DFT results

H2PdSr (#166) | DFT-r2SCAN | directionally averaged hole effective mass (harmonic mean) 0.371 mₑ
HfTi2C3 (P-3m1) | DFT-r2SCAN | V/N 13.1 Å³/atom